Calculated properties

formula & space group & functional & remark & energy of formation [eV/atom] \\
\hline
orthorhombic HfScRh₂Cu₂Si₄ & #21 & r2SCAN meta-GGA & - & -0.73 \\
tetragonal Li₂Ag₂TiS₄ & #121 & rev-vdW-DF2 & - & -1.02 \\
rhombohedral In₂Ga₃As₃Bi₂ & #160 & optB86b-vdW & doubtful: it includes the strain energy of another functional's geometry & -0.06 \\
CaMoAsO6 & P312 & GGA-PBEsol & doubtful & -2.04 \\